Relaxed structures from a DFT study of an As dangling bond (backed by two Ga and one In) near the interface of Al2O3 on In0.5Ga0.5As(110)

They can include metastable forms and reference structures, such as a clean host or a free molecule. Learned potentials proposed many of the starting structures, and made any amorphous part.

A reaction's end (Al60As54Ga30H5In24O90, charge +1), relaxed in r2SCAN:
263
Lattice="11.849 0 0 0 12.4576 0 0.4713 -0.3127 30.4117" pbc="T T T"
As 1.65 4.146 0.118
As 1.618 8.256 0.162
As 7.344 8.272 0.164
As 1.633 0.007 0.292
As 7.809 4.155 0.424
Ga 3.084 6.216 0.465
Ga 9.055 1.912 0.65
Ga 8.881 6.468 0.659
Ga 8.919 10.034 0.725
Ga 2.765 2.123 0.846
Ga 2.729 10.32 0.789
As 7.714 12.291 0.791
H 8.524 12.303 2.072
In 0.214 4.148 2.329
In 0.266 8.24 2.414
In 6.043 8.23 2.449
In 6.105 4.187 2.48
As 10.432 6.219 2.547
In 0.158 12.376 2.472
As 10.481 2.049 2.623
As 4.449 2.139 2.612
As 4.421 6.184 2.561
As 4.394 10.278 2.587
As 10.437 10.259 2.63
In 5.832 12.418 2.682
As 1.722 -0.041 4.601
Ga 8.995 2.038 4.638
As 1.682 4.138 4.554
As 7.661 4.127 4.596
Ga 3.113 6.174 4.636
Ga 9.03 6.207 4.619
As 1.733 8.239 4.597
As 7.627 8.26 4.564
Ga 8.986 10.333 4.642
As 7.597 -0.036 4.654
Ga 3.051 2.075 4.675
Ga 3.061 10.327 4.67
In 0.105 4.116 6.649
In 0.105 8.268 6.646
In 0.116 -0.031 6.669
As 10.36 2.036 6.712
As 4.433 2.052 6.736
In 6.055 4.115 6.676
As 4.449 6.179 6.707
As 10.364 6.194 6.707
In 6.047 8.253 6.662
As 4.458 10.339 6.703
As 10.361 10.352 6.693
In 6.033 -0.023 6.754
Ga 3.057 6.194 8.744
As 1.696 8.274 8.736
Ga 3.069 10.345 8.741
As 1.707 -0.032 8.759
As 7.639 -0.023 8.82
Ga 9.008 2.045 8.796
Ga 3.055 2.056 8.799
As 1.684 4.121 8.76
As 7.649 4.116 8.765
Ga 9.007 6.197 8.784
As 7.645 8.269 8.751
Ga 8.994 10.356 8.751
In 11.958 -0.03 10.833
In 6.04 4.113 10.824
As 4.439 6.188 10.792
In 6.038 8.257 10.817
In 11.95 8.291 10.815
As 4.465 10.349 10.778
As 10.341 10.359 10.816
In 6.024 -0.011 10.884
As 4.424 2.05 10.885
As 10.356 2.047 10.896
In 11.969 4.109 10.869
As 10.372 6.191 10.877
Ga 3.059 6.233 12.821
Ga 3.152 10.359 12.844
Ga 8.921 10.367 12.835
As 1.731 -0.056 12.907
As 1.752 4.117 12.94
As 7.617 4.124 12.94
Ga 8.992 6.204 12.942
As 1.728 8.316 12.866
As 7.609 8.252 12.925
As 7.578 -0.008 12.999
Ga 3.088 2.02 12.98
Ga 8.965 2.024 12.965
In 5.815 4.12 14.835
In 11.841 -0.053 14.85
As 4.314 6.246 14.927
In 11.971 8.378 14.931
As 10.267 10.332 14.855
As 4.568 10.425 14.868
In 12.06 4.101 15.047
As 10.482 6.201 14.97
In 6.004 8.253 15.003
As 4.418 1.978 15.14
As 10.391 2.106 15.052
In 6.253 0.015 15.294
Ga 2.602 6.461 16.704
Ga 3.032 10.329 16.743
As 1.599 -0.082 16.927
As 7.442 4.488 16.939
Ga 8.927 10.304 16.918
Ga 2.795 2.032 17.034
Ga 9.175 6.227 17.026
As 7.583 8.155 17.143
As 1.388 8.502 17.157
As 1.498 4.254 17.337
Ga 9.848 1.463 17.407
As 7.808 0.017 17.474
H 7.739 3.257 17.773
H 6.512 5.144 17.912
H 4.001 10.468 17.987
O 3.603 6.605 18.329
O 10.33 9.962 18.28
O 10.77 2.792 18.493
O 9.991 5.532 18.83
O 3.414 1.427 18.905
O 10.582 0.45 18.978
Al 11.356 4.42 19.099
O 4.998 4.025 19.175
Al 11.023 11.279 19.211
Al 2.125 0.115 19.298
Al 3.801 5.25 19.415
Al 3.871 7.816 19.584
Al 7.043 8.422 19.618
O 5.172 8.998 19.576
Al 9.743 9.067 19.722
O 8.065 9.84 19.711
O 0.824 11.148 19.735
O 8.76 7.618 19.835
Al 11.199 1.813 20.006
Al 4.029 2.649 20.012
O 6.284 11.531 20.079
O 2.78 4.054 20.243
Al 9.007 5.992 20.249
O 1.124 1.338 20.29
Al 4.87 10.582 20.344
O 3.218 11.256 20.264
O 5.955 2.261 20.438
O 0.716 5.676 20.412
O 2.307 8.336 20.355
Al 6.245 3.975 20.453
O 7.367 5.329 20.524
O 4.537 6.469 20.526
Al 1.91 10.079 20.559
O 11.285 8.516 20.659
Al 6.321 0.636 20.786
O 10.958 3.593 20.754
O 10.094 10.735 20.754
Al 8.107 11.166 20.787
Al 0.789 7.369 20.906
O 8.06 0.495 21.111
O 6.714 7.914 21.394
Al 1.665 4.589 21.51
Al 5.938 6.299 21.628
O 10.667 1.151 21.678
O 3.56 2.12 21.694
Al 1.872 1.758 21.825
O 9.83 5.91 21.869
O 5.46 4.484 21.953
Al 11.183 9.927 21.982
O 5.234 0.369 22.09
O 4.983 10.142 22.11
Al 9.01 1.381 22.248
O 1.191 9.934 22.163
Al 10.212 4.18 22.262
O 7.769 10.453 22.409
O 1.14 3.174 22.536
O 8.747 3.116 22.613
Al 6.466 9.22 22.562
O 2.628 5.415 22.731
O 0.568 7.052 22.713
O 1.419 0.468 22.977
Al 4.824 1.934 23.026
Al 10.628 7.125 23.016
Al 11.47 0.393 23.07
O 5.189 6.582 23.186
O 10.415 8.854 23.174
O 11.033 11.214 23.301
Al 4.752 11.562 23.252
Al 4.328 5.008 23.377
O 8.943 0.405 23.721
O 11.136 4.369 23.738
Al 1.963 9.636 23.735
O 2.888 8.153 23.837
O 6.453 1.927 23.896
Al 1.962 6.594 23.929
Al 7.954 11.357 23.971
Al 7.585 3.271 24.124
O 4.274 3.386 24.066
O 4.088 0.698 24.178
O 6.138 8.713 24.195
O 3.212 10.857 24.152
O 6.254 11.648 24.196
Al 0.469 2.974 24.326
O 11.176 1.541 24.368
Al 4.524 7.635 24.423
Al 2.342 0.542 24.512
O 10.122 6.692 24.635
Al 10.71 10.008 24.606
O 6.914 4.732 24.653
O 3.599 6.002 24.928
O 0.687 9.648 24.918
O 2.063 2.217 24.973
O 8.857 10.231 24.964
Al 9.5 1.251 25.243
Al 5.986 0.61 25.305
Al 11.233 5.316 25.286
O 8.817 2.893 25.354
O 0.904 6.38 25.4
Al 3.693 2.772 25.607
O 12.091 3.82 25.884
Al 6.553 8.496 25.916
O 7.722 0.427 25.967
Al 3.331 11.012 25.995
O 2.048 -0.226 26.059
O 7.522 6.997 26.078
O 4.818 8.167 26.142
Al 9.272 7.018 26.172
Al 6.849 5.297 26.287
O 4.943 11.467 26.314
O 5.024 1.789 26.353
O 10.77 10.314 26.373
Al 3.777 5.592 26.666
O 2.988 3.97 26.762
O 10.192 5.631 26.776
O 2.519 9.694 26.834
Al 0.65 9.937 26.778
Al 8.983 10.086 26.797
O 10.088 1.397 26.889
O 7.134 9.809 26.938
O 5.374 5.417 27.084
Al 8.986 3.04 27.16
Al 1.178 6.81 27.151
Al 1.319 3.657 27.294
O 9.45 8.359 27.296
O 2.896 6.949 27.443
O 7.736 4.301 27.48
Al 3.732 8.552 27.538
O 12.143 8.268 27.587
Al 7.926 0.327 27.739
Al 5.76 10.727 27.71
O 0.945 1.953 27.834
Al 1.759 0.297 27.855
O 0.734 5.269 27.961
O 0.494 11.437 27.974
O 9.078 11.452 27.991
Al 4.968 1.206 28.104
O 3.405 0.533 28.241
O 6.286 -0.129 28.312
Al 11.086 1.837 28.254
O 8.03 1.983 28.269
O 10.405 3.489 28.323
Al 10.85 5.195 28.369
O 4.73 9.583 28.495
Al 10.665 8.243 28.635
Al 10.723 11.468 28.804
Al 6.946 3.321 28.853
O 5.423 2.573 29.043
O 10.506 6.596 29.364
O 10.694 0.695 29.516
O 10.581 9.801 29.503
H 4.63 5.913 29.733

A reaction's end (Al60As54Ga30H5In24O90, charge +1), relaxed in r2SCAN:
263
Lattice="11.849 0 0 0 12.4576 0 0.4713 -0.3127 30.4117" pbc="T T T"
As 1.65 4.161 0.109
As 1.61 8.273 0.157
As 7.336 8.276 0.159
As 1.631 0.026 0.292
As 7.8 4.158 0.42
Ga 3.078 6.237 0.459
Ga 9.046 1.912 0.646
Ga 8.873 6.468 0.649
Ga 8.916 10.031 0.721
Ga 2.769 2.142 0.838
Ga 2.722 10.335 0.785
As 7.707 12.293 0.788
H 8.519 12.304 2.067
In 0.209 4.168 2.318
In 0.259 8.26 2.409
In 6.035 8.251 2.443
In 6.094 4.209 2.469
As 10.425 6.238 2.538
In 0.152 12.397 2.469
As 10.475 2.069 2.612
As 4.441 2.161 2.613
As 4.411 6.207 2.557
As 4.385 10.3 2.585
As 10.431 10.279 2.626
In 5.824 -0.018 2.673
As 1.674 4.171 4.546
As 1.711 -0.01 4.603
As 7.588 -0.002 4.644
Ga 8.985 2.072 4.621
As 7.652 4.16 4.581
Ga 3.104 6.207 4.632
Ga 9.021 6.24 4.606
As 1.724 8.271 4.593
As 7.618 8.294 4.559
Ga 8.976 10.367 4.635
Ga 3.04 2.105 4.674
Ga 3.052 10.359 4.668
In 11.94 4.162 6.637
In 11.939 8.313 6.638
In 0.103 0.01 6.672
In 6.029 0.018 6.746
As 4.425 2.091 6.734
As 10.35 2.079 6.691
In 6.042 4.157 6.655
As 4.442 6.225 6.7
As 10.347 6.239 6.694
In 6.041 8.298 6.658
As 4.451 10.384 6.7
As 10.347 10.395 6.688
As 1.681 4.176 8.739
As 7.632 4.168 8.743
Ga 3.039 6.257 8.729
As 1.685 8.335 8.722
Ga 3.06 10.402 8.735
As 1.694 0.019 8.765
As 7.632 0.025 8.814
Ga 3.043 2.104 8.796
Ga 8.993 2.098 8.765
Ga 8.989 6.254 8.769
As 7.622 8.328 8.76
Ga 8.992 10.403 8.753
As 10.37 2.107 10.841
In 5.979 4.185 10.77
In 11.974 4.176 10.846
As 4.408 6.266 10.784
As 10.383 6.259 10.835
In 6.009 8.337 10.834
In 11.975 8.342 10.825
As 4.419 10.435 10.795
As 10.353 10.41 10.816
In 11.963 0.026 10.854
In 6.011 0.051 10.874
As 4.394 2.101 10.893
Ga 8.909 2.16 12.827
As 7.601 4.247 12.829
Ga 8.903 10.444 12.808
As 1.744 4.158 12.931
Ga 3.113 6.239 12.87
Ga 9.024 6.295 12.897
As 1.766 8.347 12.879
As 7.603 8.325 12.921
Ga 3.11 10.431 12.877
As 1.637 0.062 13.008
As 7.579 0.082 12.973
Ga 3.097 2.082 13.022
As 10.235 10.414 14.849
As 10.494 6.38 14.923
In 12.023 8.518 14.935
As 4.587 10.442 14.85
In 11.692 0.092 14.994
In 6.107 4.065 14.965
In 12.026 4.269 15.01
As 4.428 6.162 14.953
In 6.013 8.242 15.019
As 10.092 2.465 15.057
As 4.469 2.043 15.159
In 6.249 0.037 15.271
As 8.308 3.578 16.602
Ga 2.659 6.459 16.671
Ga 3.055 10.386 16.72
As 1.591 -0.017 16.919
Ga 9.123 5.928 16.913
Ga 8.926 10.181 16.919
Ga 2.808 2.082 17.027
As 7.617 7.994 17.137
As 1.467 8.532 17.144
As 1.494 4.288 17.293
As 7.81 -0.116 17.428
Ga 9.684 1.542 17.594
H 6.236 5.898 17.565
H 6.054 5.187 17.699
H 4.013 10.635 17.959
O 3.569 6.574 18.346
O 10.341 9.941 18.283
O 10.949 2.73 18.508
O 9.996 5.452 18.84
O 3.411 1.411 18.901
O 10.479 0.442 19.095
Al 11.39 4.393 19.131
O 5.012 3.979 19.167
Al 10.99 11.275 19.228
Al 2.127 0.097 19.299
Al 3.818 5.212 19.409
O 5.158 8.971 19.549
Al 3.864 7.781 19.592
Al 7.054 8.373 19.601
Al 9.754 9.029 19.717
O 8.062 9.803 19.681
O 0.807 11.13 19.713
O 8.777 7.583 19.849
Al 4.04 2.613 20.018
Al 11.231 1.783 20.056
O 6.283 11.501 20.077
O 2.792 4.021 20.24
Al 9.018 5.948 20.233
O 1.142 1.29 20.325
Al 4.864 10.552 20.33
O 3.205 11.22 20.254
O 5.961 2.221 20.447
Al 6.259 3.935 20.444
O 0.712 5.622 20.415
O 2.3 8.299 20.361
O 7.372 5.293 20.499
O 4.545 6.433 20.52
Al 1.888 10.048 20.539
O 11.299 8.48 20.656
Al 6.326 0.598 20.803
O 10.947 3.547 20.777
O 10.083 10.681 20.763
Al 8.103 11.121 20.776
Al 0.791 7.322 20.907
O 8.064 0.45 21.126
O 6.708 7.88 21.375
Al 1.68 4.546 21.517
Al 5.946 6.261 21.617
O 10.685 1.124 21.725
O 3.57 2.092 21.705
Al 1.887 1.716 21.855
O 5.474 4.451 21.948
O 9.825 5.87 21.872
Al 11.184 9.886 21.985
O 5.231 0.331 22.097
O 4.981 10.108 22.099
O 1.191 9.912 22.158
Al 9.018 1.338 22.261
Al 10.202 4.143 22.276
O 7.766 10.407 22.399
Al 6.459 9.18 22.548
O 1.152 3.138 22.551
O 8.741 3.074 22.624
O 2.641 5.383 22.729
O 0.569 7.006 22.71
O 1.427 0.431 23.007
Al 4.83 1.897 23.036
Al 10.627 7.083 23.014
Al 11.478 0.354 23.106
O 5.197 6.552 23.178
O 10.422 8.812 23.177
O 11.031 11.173 23.305
Al 4.756 11.52 23.257
Al 4.342 4.975 23.375
O 8.944 0.364 23.735
O 11.132 4.328 23.75
Al 1.967 9.607 23.729
O 2.889 8.12 23.829
O 6.455 1.889 23.904
Al 1.967 6.56 23.926
Al 7.958 11.309 23.959
Al 7.584 3.235 24.132
O 4.281 3.356 24.07
O 4.093 0.662 24.19
O 6.138 8.683 24.186
O 3.227 10.813 24.159
O 6.261 11.611 24.198
Al 0.468 2.939 24.343
O 11.182 1.499 24.405
Al 4.527 7.605 24.416
Al 2.351 0.521 24.535
O 10.124 6.657 24.637
Al 10.713 9.968 24.607
O 6.908 4.697 24.655
O 3.609 5.973 24.927
O 0.693 9.617 24.918
O 2.071 2.193 24.991
O 8.858 10.188 24.962
Al 5.987 0.572 25.313
Al 9.489 1.212 25.26
Al 11.235 5.285 25.292
O 8.816 2.861 25.363
O 0.908 6.35 25.399
Al 3.702 2.751 25.617
O 12.095 3.793 25.896
Al 6.556 8.472 25.908
O 7.723 0.404 25.981
Al 3.339 10.979 25.998
O 2.055 -0.261 26.07
O 7.524 6.971 26.073
O 4.82 8.143 26.136
Al 9.274 6.991 26.172
Al 6.85 5.272 26.286
O 4.95 11.445 26.318
O 5.031 1.763 26.36
O 10.773 10.291 26.371
Al 3.782 5.57 26.666
O 2.994 3.949 26.77
O 10.193 5.605 26.781
O 2.523 9.665 26.838
Al 0.655 9.914 26.777
Al 8.985 10.06 26.796
O 10.08 1.371 26.906
O 7.136 9.782 26.935
O 5.378 5.394 27.09
Al 1.181 6.787 27.147
Al 8.987 3.013 27.168
Al 1.326 3.635 27.305
O 9.453 8.334 27.295
O 2.899 6.924 27.443
O 7.736 4.277 27.48
Al 3.738 8.525 27.537
O 12.145 8.244 27.585
Al 5.768 10.701 27.713
Al 7.93 0.305 27.751
O 0.95 1.929 27.843
Al 1.764 0.27 27.868
O 0.735 5.251 27.964
O 0.497 11.41 27.979
O 9.08 11.425 27.993
Al 4.973 1.18 28.109
O 3.412 0.505 28.245
O 6.29 -0.157 28.322
Al 11.091 1.815 28.261
O 8.027 1.963 28.282
O 10.407 3.466 28.332
Al 10.852 5.173 28.373
O 4.734 9.557 28.493
Al 10.668 8.223 28.633
Al 10.725 11.447 28.805
Al 6.94 3.303 28.853
O 5.419 2.55 29.051
O 10.504 6.578 29.365
O 10.695 0.672 29.521
O 10.582 9.78 29.505
H 4.628 5.936 29.73

A reaction's end (Al60As54Ga30H5In24O90, charge +1), relaxed in r2SCAN:
263
Lattice="11.849 0 0 0 12.4576 0 0.4713 -0.3127 30.4117" pbc="T T T"
As 1.634 4.13 0.131
As 1.609 8.242 0.175
As 7.344 8.28 0.168
As 1.614 12.442 0.31
As 7.81 4.173 0.44
Ga 3.073 6.198 0.477
Ga 9.056 1.929 0.657
Ga 8.885 6.484 0.669
Ga 8.918 10.051 0.723
Ga 2.712 10.302 0.826
As 7.711 12.302 0.792
Ga 2.735 2.1 0.867
H 8.516 12.314 2.076
In 0.2 4.129 2.346
In 0.259 8.223 2.431
In 6.095 4.165 2.495
In 6.037 8.208 2.454
In 0.142 12.355 2.494
As 10.466 2.031 2.642
As 4.436 2.115 2.62
As 4.411 6.161 2.571
As 10.423 6.204 2.562
As 10.423 10.239 2.642
As 4.383 10.252 2.617
In 5.822 12.394 2.688
As 1.669 4.098 4.569
As 7.64 4.084 4.621
Ga 9.011 6.165 4.633
As 1.722 8.199 4.615
As 7.606 8.217 4.58
As 1.707 12.377 4.623
Ga 3.039 2.034 4.689
Ga 8.977 1.996 4.658
Ga 3.103 6.133 4.651
Ga 3.048 10.287 4.705
Ga 8.967 10.29 4.654
As 7.579 12.378 4.666
As 10.34 1.974 6.732
In 6.04 4.054 6.715
In 11.934 4.056 6.662
As 4.432 6.118 6.726
As 10.342 6.132 6.719
In 6.028 8.196 6.684
In 11.935 8.208 6.659
As 4.437 10.281 6.747
As 10.342 10.291 6.705
In 11.946 12.365 6.69
As 4.415 1.992 6.753
In 6.016 12.373 6.772
As 1.675 8.193 8.749
Ga 3.025 1.978 8.81
Ga 8.988 1.962 8.819
As 1.654 4.043 8.779
As 7.624 4.033 8.817
Ga 3.035 6.112 8.761
Ga 8.984 6.115 8.797
As 7.627 8.191 8.771
Ga 3.046 10.265 8.794
Ga 8.98 10.277 8.768
As 1.68 12.345 8.786
As 7.617 12.352 8.841
As 4.431 6.088 10.799
In 6.022 8.162 10.841
In 11.932 8.185 10.828
As 4.441 10.243 10.844
As 10.319 10.26 10.839
In 5.994 -0.108 10.903
As 4.39 1.949 10.891
As 10.324 1.942 10.922
In 6.009 4.002 10.887
In 11.933 4.012 10.889
As 10.336 6.093 10.887
In 11.94 12.329 10.87
Ga 3.079 6.086 12.838
Ga 8.864 10.278 12.838
Ga 8.923 6.061 12.93
As 1.721 8.165 12.878
Ga 3.134 10.224 12.929
As 1.749 12.279 12.927
As 7.514 -0.113 13.034
Ga 3.075 1.926 12.992
Ga 8.948 1.911 13.004
As 1.73 4.012 12.953
As 7.56 3.991 13.026
As 7.574 8.144 12.955
In 11.796 8.157 14.794
As 10.235 10.212 14.828
In 11.868 12.23 14.867
As 10.47 1.933 14.996
As 10.328 6.011 14.962
As 4.337 6.091 14.962
As 4.477 10.244 15.042
As 4.421 1.898 15.145
In 5.945 4.003 15.113
In 12.025 4.012 15.051
In 5.998 8.122 15.062
In 6.177 -0.122 15.344
Ga 2.538 6.366 16.628
Ga 2.738 9.941 16.757
Ga 8.945 10.225 16.918
Ga 2.776 1.922 16.985
As 7.925 3.766 17.016
Ga 8.998 5.994 17.035
As 1.62 12.207 16.971
As 1.045 8.2 17.079
As 7.579 8.032 17.189
Ga 9.629 1.655 17.311
As 1.512 4.155 17.347
As 7.809 -0.078 17.434
H 5.594 4.361 18.048
O 3.564 6.727 18.212
H 3.472 9.517 18.208
O 10.372 9.996 18.277
O 10.761 2.803 18.448
H 7.451 3.735 18.487
O 9.99 5.556 18.846
O 3.4 1.428 18.904
O 5.163 4.385 18.923
O 10.489 0.485 19.01
Al 11.319 4.402 19.049
Al 11.03 11.349 19.188
Al 2.103 0.127 19.31
Al 3.868 8.063 19.348
Al 3.798 5.456 19.361
Al 7.082 8.504 19.621
O 5.282 9.135 19.565
Al 9.781 9.142 19.737
O 8.093 9.93 19.681
O 0.822 11.2 19.78
O 8.804 7.707 19.876
Al 11.16 1.832 19.963
Al 3.95 2.593 20.073
O 6.297 11.653 20.064
O 2.989 4.131 20.219
O 3.252 11.294 20.222
O 1.113 1.388 20.267
O 5.811 2.39 20.274
Al 9.046 6.077 20.256
O 2.314 8.403 20.308
Al 6.305 4.087 20.37
O 0.849 5.718 20.4
O 4.548 6.68 20.401
Al 4.92 10.666 20.368
O 7.389 5.448 20.534
Al 1.935 10.123 20.559
Al 6.319 0.776 20.723
O 10.953 3.629 20.719
O 11.326 8.564 20.67
Al 8.119 11.28 20.737
O 10.117 10.783 20.755
Al 0.844 7.417 20.884
O 8.052 0.644 21.069
O 6.744 8.011 21.392
Al 1.766 4.632 21.479
Al 5.907 6.429 21.541
O 10.677 1.221 21.69
O 3.499 2.121 21.726
Al 1.802 1.78 21.833
O 5.4 4.579 21.802
O 9.885 5.965 21.861
Al 11.216 9.978 21.973
O 5.283 0.492 22.069
O 5.019 10.244 22.12
Al 9.02 1.469 22.238
Al 10.253 4.235 22.241
O 1.228 9.994 22.17
O 7.79 10.564 22.375
O 1.155 3.249 22.5
O 8.757 3.2 22.608
Al 6.507 9.311 22.552
O 2.681 5.469 22.715
O 0.612 7.103 22.703
O 1.389 0.507 22.99
Al 4.822 1.995 23.042
Al 10.674 7.181 23.004
Al 11.438 0.442 23.089
O 5.216 6.645 23.134
O 10.446 8.904 23.172
Al 4.784 11.659 23.244
Al 4.371 5.077 23.346
O 11.038 11.258 23.301
O 8.966 0.484 23.707
O 11.156 4.413 23.735
Al 1.993 9.692 23.736
O 2.923 8.211 23.829
O 6.468 2.003 23.897
Al 1.997 6.649 23.911
Al 7.987 11.429 23.949
O 4.298 3.455 24.035
Al 7.606 3.342 24.128
O 3.232 10.928 24.147
O 4.095 0.751 24.157
O 6.174 8.775 24.175
O 6.285 11.732 24.183
Al 0.483 3.033 24.322
O 11.187 1.604 24.381
Al 4.564 7.693 24.394
Al 2.349 0.588 24.502
O 6.89 4.787 24.646
O 10.16 6.745 24.626
Al 10.73 10.052 24.598
O 2.086 2.275 24.939
O 3.652 6.058 24.907
O 0.713 9.703 24.915
O 8.874 10.297 24.95
Al 9.51 1.321 25.248
Al 6.022 0.675 25.311
Al 11.265 5.371 25.278
O 8.835 2.968 25.356
O 0.944 6.428 25.39
Al 3.707 2.84 25.585
O 12.119 3.875 25.882
Al 6.585 8.554 25.898
O 7.754 0.502 25.963
Al 3.357 11.075 25.989
O 2.076 -0.161 26.059
O 7.551 7.051 26.057
O 4.85 8.224 26.116
Al 9.302 7.07 26.16
O 5.026 1.844 26.336
Al 6.865 5.359 26.285
O 4.972 11.531 26.301
O 10.789 10.358 26.363
Al 3.806 5.653 26.649
O 3.008 4.032 26.742
O 10.224 5.685 26.77
O 2.545 9.753 26.823
Al 0.67 9.987 26.771
Al 9.006 10.14 26.787
O 10.103 1.465 26.892
O 7.16 9.866 26.924
O 5.396 5.485 27.093
Al 1.206 6.864 27.143
Al 9.01 3.106 27.165
Al 1.343 3.711 27.295
O 9.471 8.41 27.288
O 2.925 7.01 27.425
O 7.757 4.366 27.478
Al 3.765 8.609 27.51
O 12.166 8.318 27.58
Al 7.955 0.39 27.739
Al 5.787 10.785 27.697
O 0.964 2.003 27.826
Al 1.778 0.347 27.851
O 0.765 5.325 27.96
O 0.509 11.488 27.964
O 9.101 11.508 27.981
Al 4.978 1.262 28.095
O 6.309 -0.068 28.296
O 3.421 0.578 28.256
Al 11.105 1.893 28.26
O 8.05 2.046 28.266
O 10.429 3.548 28.328
Al 10.879 5.252 28.366
O 4.76 9.633 28.471
Al 10.685 8.289 28.63
Al 6.961 3.38 28.85
Al 10.742 11.514 28.807
O 5.436 2.637 29.015
O 10.521 6.645 29.362
O 10.706 0.743 29.515
O 10.591 9.844 29.501
H 4.614 5.893 29.74
